First-principles data

Crystal, Space group, Method, Remark, Alloy formation enthalpy from the C2/m parent compounds Na2CO3 and Li2CO3 [meV/atom]
NaLiCO3, "C2/m, no. 12", GGA-PBEsol, doubtful: it includes the strain energy of another functional's geometry, 55.86
NaLi3C2O6, "C2/m, no. 12", GGA-PBEsol, doubtful: it includes the strain energy of another functional's geometry, 38.20